Zr3S2Se4 (P-3m1), (0001) biaxial strain, ε = +1% | HISS | calculated smallest direct gap 1.919 eV